Task: estimate the DFT (r2SCAN) result for dual cation-doped m-Hf0.5Zr0.5O2 (P21/c) with Al on 12.5% and Ge on 6.25% of cation sites and charge-compensating vacancies on 3.12% of O sites (zero pressure, one Hf13Zr13Al4Ge2O62 SQS) (remark: not checked against measurements).
Answer: smallest pseudocubic lattice constant 5.097 Å, intermediate-length cell edge in the pseudocubic setting 5.113 Å and length of the longest pseudocubic cell edge 5.295 Å

Q: What does HISS give for oxygen vacancy (V_O) in the vicinity of the Al2O3/Al0.25Ga0.75N(0001) interface (interface 2, Al0.25Ga0.75N (000-1) (N face)/amorphous Al2O3, d = 1.7 Å into the Al2O3, site bonded to 3 Al atoms) (remark: one site in one model; the defect moves or rebonds away from this site; a lower structure may be missing; the same calculation in HSE06 missed its lab check)?
A: The thermodynamic charge-state transition energy (+2/0) from the valence band top of Al0.25Ga0.75N is 2.95 eV.

Task: estimate the r2SCAN + spin-orbit coupling result for Ge2 Ni3 Sr1 (space group P63/mmc) (remark: not checked against measurements).
Answer: ħ²ω_p² (Drude, E ∥ a) 34.2 eV² and square of the intraband plasma energy along the c axis 1.32 eV²

Q: What does rev-vdW-DF2//r2SCAN+rVV10 give for the reaction Mo(CO)6 → Mo(CO)5* + CO at a full inhibitor layer of benzenethiol (bound by PhSH + OH* → C6H5S* + H2O; 2.7 per nm²), less one molecule per cell, on amorphous Al2O3 surface with an OH density of 7.2 nm⁻² (1.11 nm² periodic slab model) (remark: not checked against measurements; one patch of a glass that a learned potential made; the slab has a lower form)?
A: The ΔE‡ relative to the separated reactants is 1.02 eV, the ΔE‡ (from the adsorbed state) is 1.59 eV, the adsorbed-product state energy with respect to the isolated reactants is 0.74 eV and the E(separated products) − E(separated reactants) is 0.77 eV.